r2SCAN ΔSCF run on a-InGaZnO4, O atom (neighbours Ga at 1.85 Å (which has 4 O), Ga at 1.89 Å (4 O), Zn at 1.93 Å (4 O); 3.27 Å from the defect) at an O vacancy (charge +2; the missing O was bonded to 2 In and 1 Zn; nearest metals In at 2.2 Å, Ga at 2.4 Å, Zn at 2.7 Å, Ga at 3.0 Å and In at 3.0 Å) (remark: not checked against measurements; a learned potential made the glass; without the cell's charged background, about 0.2 eV higher per unit of positive charge) finished: oxygen 1s core-level binding energy minus its mean value in the film without defects = 0.15 eV
PBEsol ΔSCF on r2SCAN+rVV10 geometries run on low-cristobalite SiO2 (101) facet terminated by single silanols at 4.9/nm², O atom (in Cl3GeH2HfO3; bonded to Ge and Hf) of the adsorbed product of the step Ge-O-H* + HfCl4 → Ge-O-HfCl3* + HCl (earlier: GeCl4 binds at O-H and loses Cl as HCl, then H2O replaces the grafted group's Cl with OH, releasing HCl (three times)), coverage 0.61 per nm² (remark: not checked against measurements; the product may have lower forms) finished: O 1s core-level shift with respect to O bound to 2 H atoms in gaseous H2O = -2.85 eV